When a C atom (bonded to H, 2 C and Mg; C-C 1.37 to 1.48 Å, C-Mg 2.34 Å) of intact adsorbed MgCp2 on dried amorphous SiO₂ surface with strained, exposed Si and a free OH density of 1.4 nm⁻² (at a coverage of 0.69/nm²) is calculated with PBEsol ΔSCF on r²SCAN+rVV10 geometries (remark: its lab check passed, but had no case like this; one small patch, and a learned potential made the glass; the surface is metastable, as it has a lower form; partly dissociated, with a bond stretched by over 18%; at best metastable, as a reacted form is lower; less sure, as electrons probably drifted into a level that the hole pulls down), the C 1s binding energy (referenced to the vacuum level of the adsorbate-free surface, calibrated to one measured line) is 290.84 eV.